Computed values

transition-state theory on rev-vdW-DF2//r²SCAN+rVV10 run on non-crystalline SiO2 bearing 4.1 surface OH groups per nm², reaction O-H* + O-Y(MeCp)2* → (O)2Y(MeCp)* + MeCpH (later ligand exchange; following O-H* + Y(MeCp)3 → O-Y(MeCp)2* + MeCpH; the grafted Y is bonded to one O and one OH of the surface), periodic cell with a 1.45 nm² cross section (remark: r2SCAN+rVV10 missed its lab check on barriers; one patch of a glass that a learned potential made; the products lie above the transition state) finished: log₁₀(kf / s⁻¹) from the initial state, T = 100 °C = 4.7, log₁₀(kf / s⁻¹) from the initial state, T = 200 °C = 6.3, log₁₀(kf / s⁻¹) from the initial state, T = 300 °C = 7.3, log₁₀(kf / s⁻¹) from the initial state, T = 400 °C = 8.1
transition-state theory on r²SCAN+rVV10 run on Si(110), with one H on each top Si atom, reaction Si-H* + AlMe3 → Si-AlMe2* + CH4 (ligand exchange on a hydrogen-ended surface), 1.25 nm² cell (remark: not checked against measurements) finished: log10 surface reaction rate constant (s⁻¹, from the adsorbed state, 300 °C) = 3.5, log10 surface reaction rate constant (s⁻¹, from the adsorbed state, 400 °C) = 4.9
transition-state theory on rev-vdW-DF2//r²SCAN+rVV10 run on (111)-oriented germanium in which every top surface atom carries one H atom, etch step (*Ge)GeH3 + HF(g) + H2O(g) → *GeH + GeH3F(g) + H2O(g) (HF breaking the last Ge-Ge back bond, with H2O as the proton's relay), periodic slab with a lateral area of 1.25 nm² (remark: r2SCAN+rVV10 missed its lab check on barriers) finished: log10 of the elementary-step rate constant in s⁻¹ from the adsorbed state at T = 25 °C = -13.1, log10 of the elementary-step rate constant in s⁻¹ from the adsorbed state at T = 250 °C = -3.2, log10 of the elementary-step rate constant in s⁻¹ from the adsorbed state at T = 600 °C = 1.9
transition-state theory on rev-vdW-DF2//r²SCAN+rVV10 run on amorphous Si3N4 with F and NH surface densities of 4.3 and 4.3 nm⁻², respectively, etch step (*N)2(*NH)SiF + HF(g) + H2O(g) → (*N)(*NH)SiF2 + *NH + H2O(g) (HF breaking the Si-N back bond (to *N), with H2O as the proton's relay), Si site with initial bond lengths Si-F 1.59 Å and Si-N 1.69, 1.80, 1.84 Å, breaking the 1.80 Å bond, 1.16 nm² cell (remark: r2SCAN+rVV10 missed its lab check on barriers; a lower path may exist; its edge-sharing tetrahedra may be unusually reactive; one patch of a glass that a learned potential made; one site of one small amorphous model; the surface is metastable, as it has a lower form) finished: log10 of the elementary-step rate constant in s⁻¹ from the adsorbed state at T = 25 °C = -7.8, log10 of the elementary-step rate constant in s⁻¹ from the adsorbed state at T = 250 °C = 0.4, log10 of the elementary-step rate constant in s⁻¹ from the adsorbed state at T = 600 °C = 4.8
transition-state theory on HSE06-D3(BJ)//r²SCAN+rVV10 run on Si0.5Ge0.5(100) with Si–OH and Ge–H on each Si–Ge dimer, placed on alternate sides of the dimer row, reaction O-H* + AlMe3 → O-AlMe2* + CH4 (first ligand exchange), 1.22 nm² slab cell (remark: r2SCAN+rVV10 missed its lab check on barriers; one random arrangement of the alloy) finished: log10 k_ads→TS (k in s⁻¹) at 100 °C = 6.2, log10 k_ads→TS (k in s⁻¹) at 200 °C = 7.7, log10 k_ads→TS (k in s⁻¹) at 300 °C = 8.7, log10 k_ads→TS (k in s⁻¹) at 400 °C = 9.4
transition-state theory on rev-vdW-DF2//r²SCAN+rVV10 run on hydroxylated α-Al2O3(0001) slab carrying 15.3 bridging OH groups per square nanometre, reaction O-H* + B(OEt)3 → O-B(OEt)2* + EtOH (first ligand exchange), periodic cell with a 1.37 nm² cross section (remark: r2SCAN+rVV10 missed its lab check on barriers; the products lie above the transition state) finished: log10 surface reaction rate constant (s⁻¹, from the adsorbed state, 100 °C) = 8.5, log10 surface reaction rate constant (s⁻¹, from the adsorbed state, 200 °C) = 9.4, log10 surface reaction rate constant (s⁻¹, from the adsorbed state, 300 °C) = 10.0, log10 surface reaction rate constant (s⁻¹, from the adsorbed state, 400 °C) = 10.4
transition-state theory on r²SCAN+rVV10 run on hydroxylated anatase TiO2(001), with 4.7 terminal OH per nm², reaction O-Ti(NMe2)3* → O-Ti(NMe2)(NMeCH2)* + HNMe2 (hydrogen transfer between ligands; following O-H* + Ti(NMe2)4 → O-Ti(NMe2)3* + HNMe2; the grafted Ti is bonded to one O of the surface), 1.28 nm² cell (remark: not checked against measurements; the products lie above the transition state; the starting surface has a lower form) finished: log₁₀ of the first-order rate constant for barrier crossing at 100 °C, in s⁻¹ = -8.2, log₁₀ of the first-order rate constant for barrier crossing at 200 °C, in s⁻¹ = -3.8, log₁₀ of the first-order rate constant for barrier crossing at 300 °C, in s⁻¹ = -1.0, log₁₀ of the first-order rate constant for barrier crossing at 400 °C, in s⁻¹ = 1.0
transition-state theory on r²SCAN+rVV10 run on clean Pt(111), reaction NMe2* → MeN=CH2* + H* (ligand's decomposition on a metal; following HNMe2 → NMe2* + H), 1.07 nm² slab cell (remark: its electronic state is in doubt) finished: log₁₀ of the first-order rate constant for barrier crossing at 100 °C, in s⁻¹ = 11.0, log₁₀ of the first-order rate constant for barrier crossing at 200 °C, in s⁻¹ = 11.1, log₁₀ of the first-order rate constant for barrier crossing at 300 °C, in s⁻¹ = 11.3, log₁₀ of the first-order rate constant for barrier crossing at 400 °C, in s⁻¹ = 11.4
transition-state theory on r²SCAN+rVV10 run on otherwise bare β2(2×4)-reconstructed InAs(001) surface, reaction C2H5* + H* → C2H6(g) (recombinative desorption) at a threefold atom at the trench's edge and the dimer atom that it bears (In-C2H5 and As-H), 2.96 nm² slab cell (remark: this method missed its lab check on barriers; a higher saddle may lie on the way) finished: log₁₀ of the first-order rate constant for barrier crossing at 400 °C, in s⁻¹ = 1.5, log₁₀ of the first-order rate constant for barrier crossing at 550 °C, in s⁻¹ = 3.6, log₁₀ of the first-order rate constant for barrier crossing at 700 °C, in s⁻¹ = 5.1
transition-state theory on HSE06-D3(BJ)//r²SCAN+rVV10 run on otherwise clean InN(11-20), reaction H* + H* → H2(g) (recombinative desorption) at two bonded surface atoms (In-H and N-H), 1.40 nm² cell (remark: r2SCAN+rVV10 missed its lab check on barriers) finished: log₁₀ of the first-order rate constant for barrier crossing at 400 °C, in s⁻¹ = -2.4, log₁₀ of the first-order rate constant for barrier crossing at 550 °C, in s⁻¹ = 0.4, log₁₀ of the first-order rate constant for barrier crossing at 700 °C, in s⁻¹ = 2.4
transition-state theory on HSE06-D3(BJ)//r²SCAN+rVV10 run on pristine wurtzite ZnO(10-10), reaction SiH3* → SiH2* + H* (further dissociation; following SiH3(NiPr2) → SiH3* + NiPr2*; the grafted Si is bonded to one O of the surface), 1.34 nm² slab cell (remark: not checked against measurements) finished: log₁₀ of the first-order rate constant for barrier crossing at 100 °C, in s⁻¹ = 10.9, log₁₀ of the first-order rate constant for barrier crossing at 200 °C, in s⁻¹ = 11.1, log₁₀ of the first-order rate constant for barrier crossing at 300 °C, in s⁻¹ = 11.2, log₁₀ of the first-order rate constant for barrier crossing at 400 °C, in s⁻¹ = 11.3
transition-state theory on RPBE//r²SCAN+rVV10 run on AlN(10-10) with all top-layer Al and N atoms singly terminated by OH and H, respectively, etch step *Al + *OH + HF(g) + H2O(g) → *Al-F + H2O(g) + H2O(g) (HF turning OH into H2O, with H2O as the proton's relay), periodic slab with a lateral area of 0.93 nm² (remark: not checked against measurements; the surface is metastable, as it has a lower form) finished: log10 of the elementary-step rate constant in s⁻¹ from the adsorbed state at T = 25 °C = 4.4, log10 of the elementary-step rate constant in s⁻¹ from the adsorbed state at T = 250 °C = 7.8, log10 of the elementary-step rate constant in s⁻¹ from the adsorbed state at T = 600 °C = 9.6
transition-state theory on ωB97M-V//r²SCAN+rVV10 run on CaF2(111), ligand transfer F* + SiCl4 → Cl* + SiFCl3, which hands Cl to a top Ca atom (originally bonded to 7 F), lateral cell area of 1.52 nm² (remark: r2SCAN+rVV10 missed its lab check on barriers; this method's largest rise lies between other states) finished: log10 k_ads→TS (s⁻¹) at 150 °C, adsorbed state as reactant = 8.1, log10 k_ads→TS (s⁻¹) at 250 °C, adsorbed state as reactant = 9.0, log10 k_ads→TS (s⁻¹) at 350 °C, adsorbed state as reactant = 9.5
transition-state theory on RPBE//r²SCAN+rVV10 run on clean Ta(110), reaction GaMe3 → GaMe2* + Me* (dissociative adsorption), 1.23 nm² slab cell (remark: r2SCAN+rVV10 missed its lab check on barriers) finished: log10 k_ads→TS (k in s⁻¹) at 100 °C = 11.2, log10 k_ads→TS (k in s⁻¹) at 200 °C = 11.5, log10 k_ads→TS (k in s⁻¹) at 300 °C = 11.7, log10 k_ads→TS (k in s⁻¹) at 400 °C = 11.9